r²SCAN gives PdS2O7 in No. 14 a theoretical lowest direct bandgap of 2.03 eV.
HSE gives K2Ca3Ge8 in No. 166 a theoretical lowest direct bandgap of 1.21 eV.
HSE predicts that Pb2HgF6 in No. 190 has a theoretical lowest direct bandgap of 4.24 eV.
HSEsol predicts that cubic perovskite TlGeBr3 has a theoretical lowest direct bandgap of 0.55 eV, a theoretical band gap including spin-orbit coupling of 0.38 eV, a theoretical density of 5.45 g/cc and a signed distance to the hull of all other phases (positive above) of 45 meV atom⁻¹.
HSE gives SbTeI in No. 156 a theoretical lowest direct bandgap of 1.40 eV.
GGA-PBE gives CsI in No. 63 a theoretical lowest direct bandgap of 3.75 eV. Experimentally, CsI (B2 (CsCl-type), Pm-3m) has a band gap of 6.3 eV.
HSE predicts that NaSi2BO6 in No. 82 has a theoretical lowest direct bandgap of 7.54 eV.
HSE gives Na2Te in No. 194 a theoretical lowest direct bandgap of 1.76 eV.
HSE gives CsTaB2O6 in No. 9 a theoretical lowest direct bandgap of 5.13 eV.
HSE gives RbMg4BiAs2 in No. 123 a theoretical lowest direct bandgap of 1.28 eV.
r²SCAN predicts that NpF4 in I422 has a theoretical lowest direct bandgap of 1.57 eV.
LDA predicts that PbHfS3 in No. 62 has a theoretical lowest direct bandgap of 0.99 eV.
HSE predicts that K3SbSe4 in R3c has a theoretical lowest direct bandgap of 2.40 eV.
HSEsol predicts that NaBeAs in F-43m has a theoretical lowest direct bandgap of 2.92 eV, a theoretical density of 3.71 g/cc and a signed distance to the hull of all other phases (positive above) of 312 meV atom⁻¹. Measurements on NaBeAs (Ni2In type, P63/mmc) find a density of 3.16 g/cm³ (directly measured density).
HSE predicts that K2Lu2GeSe5 in No. 160 has a theoretical lowest direct bandgap of 2.73 eV.
HSE gives Ca2H(BH4)3 in Pm a theoretical lowest direct bandgap of 5.40 eV.